Compound	Space group	observed	Functional	Crystallographic density D_x [g/cc]	E_hull (compound itself excluded from the hull) [meV atom⁻¹]	Atomisation energy per atom [eV per atom]
Ge4Se3S	Pmn21	-	DFT-r2SCAN	5.04	92	3.41
Ca3GaAs3	Pnma	density = 4.02 g/cm³ (orthorhombic, calculated from X-ray cell)	DFT-r2SCAN	4.01	-22	3.73